{"formula": "rhombohedral ordered Ta0.5Nb0.5C(11-20)", "sg": "R-3m", "case": "7.9 Å thick", "xc": "DFT-PBEsol", "surface energy [J/m²]": 3.6}
{"formula": "PdSi", "sg": "P213", "case": "(001) surface, 9.8 Å film", "xc": "MACE-MPA-0 (machine-learned potential)", "surface energy [J/m²]": 0.7}
{"formula": "α-quartz GeO2(0001)", "case": "11.4 Å thick", "xc": "DFT-r2SCAN", "surface energy [J/m²]": 0.7}
{"formula": "β-NiAl(110)", "case": "8.2 Å thick", "xc": "DFT-PBE", "surface energy [J/m²]": 1.6}
{"formula": "trigonal InGaAlP3(11-20)", "sg": "P3m1", "case": "7.9 Å thick", "xc": "PET-OMat-S (machine-learned potential)", "surface energy [J/m²]": 0.7}
{"formula": "orthorhombic PtSi(001)", "sg": "Pnma", "case": "12.0 Å thick", "xc": "DFT-r2SCAN", "remark": "doubtful: it includes the strain energy of another functional's geometry", "surface energy [J/m²]": 1.6}
{"formula": "NbMo", "sg": "Cmmm", "case": "(100) surface, 12.9 Å film", "xc": "PET-MAD-S 1.6 (machine-learned potential)", "surface energy [J/m²]": 2.9}
{"formula": "tetragonal SrMgSe2(110)", "sg": "P4/mmm", "case": "8.9 Å thick", "xc": "DFT-r2SCAN", "surface energy [J/m²]": 0.3}
{"formula": "clausthalite (PbSe)", "case": "(001) surface plane, 9.3 Å thick", "xc": "DFT-r2SCAN", "surface energy [J/m²]": 0.3}
{"formula": "trigonal Sn2GePb(11-20)", "sg": "P3m1", "case": "9.2 Å thick", "xc": "DFT (LDA)", "remark": "doubtful: it includes the strain energy of another functional's geometry", "surface energy [J/m²]": 0.5}
{"formula": "trigonal ordered Cd0.5Zn0.5O(11-20)", "sg": "P3m1", "case": "6.8 Å thick", "xc": "MACE-MPA-0 (machine-learned potential)", "surface energy [J/m²]": 0.6}
{"formula": "Co2Cu", "sg": "P-3m1", "case": "(11-20) surface, 3.7 Å film", "xc": "MEAM (force field)", "surface energy [J/m²]": 1.9}